First-principles data

Q: What does PBEsol on HSE06 geometries give for Ta on Zr's site next to interstitial H in monoclinic ZrO2 (P21/c) (charge +1, spin 1/2, about C1 symmetry, nucleus: Zr with 7 O at 2.05 to 2.26 Å, 3.54 Å from the atom with the most spin) (remark: hardly checked against measurements for such a metal; this charge is never the stable one; the isotropic part is numerically unsure by about 3 MHz; the isotropic part lacks core polarization)?
A: The isotropic hyperfine parameter a for zirconium-91 is -4.60 MHz.